DFT results

[DFT-PBE] alpha-quartz silica(0001) surface [P3₂21], 5.5 Å thick: ionisation energy = 8.28 eV [measured: SiO2 (amorphous): ionisation energy = 9.4 eV]
[r2SCAN+rVV10] SnPtSe₄ [C2/m], isolated sheet, 2-layer-thick film: ionisation energy = 5.71 eV
[PBE+D3] CaMg₂Sb₂(101̄1) surface [P3̄m1], 17.7 Å thick: ionisation energy = 4.90 eV
[PBE+D3(BJ)] AgBi₂S₃Br(010) surface [P2₁/m], 6.0 Å thick: ionisation energy = 5.68 eV
[DFT-PBE] sodium sulfide(001) surface [Pnma], 12.5 Å thick: ionisation energy = 3.94 eV
[DFT-PBEsol] lanthanum copper oxyselenide(100) surface [P4/nmm], 4.0 Å thick: ionisation energy = 4.03 eV
[HSE06@PBE] ordered Ge₀.₅Si₀.₅O₂(100) surface [P4̄2₁m], 8.6 Å thick: ionisation energy = 9.81 eV
[PBE+D3] In₆Se₅S [Cm], isolated sheet, 1 ML (remark: doubtful): ionisation energy = 6.14 eV